Formula	Symmetry	Method	Formation enthalpy [eV atom⁻¹]
ordered Ba₁.₅Ca₁.₅Hg₂	Amm2	MACE-MPA-0 (machine-learned potential)	-0.43